With HSE06-D3(BJ), we obtain for the band of the Hf-Cl stretch of Cl bonded to Hf (2 modes per cell) at the reacting site after the step O-HfCl3* + H2O2 → O-HfCl2(OOH)* + HCl (earlier: HfCl4 binds at O-H and loses Cl as HCl) on (101)-oriented alpha-cristobalite SiO2 with 4.9 Q3 Si-OH surface sites per nm² (1.6 nm² surface cell) (remark: such values missed their lab check in r2SCAN+rVV10; the product may have lower forms; less sure, as it couples to atoms that were held) an intensity-weighted average harmonic wavenumber of 356 cm-1.